Q: What does r²SCAN+rVV10 on rescaled rev-vdW-DF2 geometries give for Sc substituting for one Al atom in the outermost atomic layer of Al-terminated RuAl(100) (remark: the same calculation in rev-vdW-DF2 missed its lab check on pure metals)?
A: The substitution energy (Sc taken from solid Sc, Al returned to solid Al) is -0.45 eV and the segregation energy (from the like site 5.8 Å deep, negative if this site is favored) is -0.81 eV.

Q: What does RPBE on rescaled rev-vdW-DF2 geometries give for Pd in place of one Ti atom 0.6 Å below the Si/Ti-terminated C54-TiSi2(131) surface (axes a < b < c) (remark: the same calculation in rev-vdW-DF2 missed its lab check on pure metals)?
A: The substitution energy (Pd taken from solid Pd, Ti returned to solid Ti) is 0.42 eV and the segregation energy (from the like site 4.6 Å deep, negative if this site is favored) is -0.70 eV.

Task: estimate the r²SCAN+rVV10 on rescaled rev-vdW-DF2 geometries result for substitutional Ir at a site 4.4 Å below the Ru(10-11) surface (remark: the same calculation in rev-vdW-DF2 missed its lab check on pure metals).
Answer: substitution energy (Ir taken from solid Ir, Ru returned to solid Ru) -0.24 eV

Q: What does PBEsol on r²SCAN geometries give for substitutional Pt on the Nb site in amorphous NbN (site average) (remark: not checked against measurements; a learned potential made the glass)?
A: The substitution energy (against bulk Pt and bulk Nb) is 2.48 eV.

Q: What does BEEF-vdW on rescaled rev-vdW-DF2 geometries give for the hexagonal MoSi2(10-11) surface (Si-terminated) containing one Ni-on-Mo point defect at a depth of 1.7 Å (remark: the same calculation in rev-vdW-DF2 missed its lab check on pure metals)?
A: The substitution energy (Ni taken from ferromagnetic solid Ni, Mo returned to solid Mo) is 0.99 eV and the segregation energy (from the like site 4.6 Å deep, negative if this site is favored) is -0.68 eV.

Q: What does RPBE on r²SCAN geometries give for substitutional Na on the W site in amorphous W36Si14N50 (site average) (remark: not checked against measurements; a learned potential made the glass)?
A: The substitution energy (against bulk Na and bulk W) is 0.09 eV.

Q: What does RPBE on rescaled rev-vdW-DF2 geometries give for Si-terminated TaSi2(10-12) with one Ta atom 4.2 Å below the surface replaced by Pd (remark: the same calculation in rev-vdW-DF2 missed its lab check on pure metals)?
A: The substitution energy (Pd taken from solid Pd, Ta returned to solid Ta) is 1.81 eV.

Task: estimate the r²SCAN+rVV10 on rescaled rev-vdW-DF2 geometries result for Al-terminated NiAl(100) with one Ni atom 4.3 Å below the surface replaced by Mo (remark: the same calculation in rev-vdW-DF2 missed its lab check on pure metals; the clean slab may be magnetic).
Answer: substitution energy (Mo taken from solid Mo, Ni returned to ferromagnetic solid Ni) 2.06 eV

Task: estimate the rev-vdW-DF2 result for Zr substituted for a single top-layer N atom at the (100) face of TiN (off-site relaxation of Zr) (remark: this method missed its lab check on pure metals; metastable, as the impurity lies lower away from the site).
Answer: substitution energy (Zr taken from solid Zr, N returned to gaseous NH3 minus 3/2 H2) 4.93 eV and segregation energy (from the like site 4.3 Å deep, negative if this site is favored) -6.17 eV

Task: estimate the rev-vdW-DF2 result for Ir in place of one Al atom 2.3 Å below the Al-terminated θ-CuAl2(001) surface (remark: this method missed its lab check on pure metals).
Answer: substitution energy (Ir taken from solid Ir, Al returned to solid Al) -0.61 eV and segregation energy (from the like site 4.7 Å deep, negative if this site is favored) -0.05 eV

Q: What does RPBE on rescaled rev-vdW-DF2 geometries give for H in place of one Si atom in the top plane of the Si/Ti-terminated TiSi(210) surface (axes b < c < a, H sits at the side of the vacancy, whose formation is included) (remark: the same calculation in rev-vdW-DF2 missed its lab check on pure metals)?
A: The substitution energy (H taken from gaseous ½ H2, Si returned to solid Si) is 1.66 eV and the segregation energy (from the like site 5.0 Å deep, negative if this site is favored) is -0.21 eV.

Q: What does rev-vdW-DF2 give for Ga substituting for one Ni atom at a depth of 3.3 Å in Ni/Si-terminated NiSi(010) (b < a < c setting) (remark: this method missed its lab check on pure metals)?
A: The substitution energy (Ga taken from gaseous GaH3 minus 3/2 H2, Ni returned to ferromagnetic solid Ni) is 0.86 eV and the segregation energy (from the like site 5.0 Å deep, negative if this site is favored) is -0.09 eV.

Task: estimate the RPBE on rescaled rev-vdW-DF2 geometries result for substitutional H at a site 1.9 Å below the Pd(100) surface (H at the side of the vacancy, vacancy formation included) (remark: the same calculation in rev-vdW-DF2 missed its lab check on pure metals).
Answer: substitution energy (H taken from gaseous ½ H2, Pd returned to solid Pd) 0.54 eV and segregation energy (from the like site 3.9 Å deep, negative if this site is favored) -0.33 eV

Q: What does RPBE on rescaled rev-vdW-DF2 geometries give for Mo_Ta defect at a depth of 0.6 Å in N-terminated ε-TaN(10-11) (remark: the same calculation in rev-vdW-DF2 missed its lab check on pure metals)?
A: The substitution energy (Mo taken from solid Mo, Ta returned to solid Ta) is 1.01 eV and the segregation energy (from the like site 3.7 Å deep, negative if this site is favored) is -0.98 eV.

Task: estimate the BEEF-vdW on rescaled rev-vdW-DF2 geometries result for Ni in place of one Mo atom 5.2 Å below the Mo(111) surface (remark: the same calculation in rev-vdW-DF2 missed its lab check on pure metals).
Answer: substitution energy (Ni taken from ferromagnetic solid Ni, Mo returned to solid Mo) 0.99 eV

Q: What does RPBE on r²SCAN geometries give for substitutional Sn on the Zr site in amorphous Zr41Si11N48 (site average) (remark: not checked against measurements; a learned potential made the glass)?
A: The substitution energy (against bulk Sn and bulk Zr) is 4.15 eV.